With r²SCAN+D4, we obtain for C12H10CuN12 (#2) (under biaxial strain of +1.5% in the (001) plane, other dimensions fixed) a theoretical band-gap energy of 1.82 eV.

With HSE06 hybrid DFT, we obtain for VKHFCl2 (#47) a theoretical band-gap energy of 0.00 eV.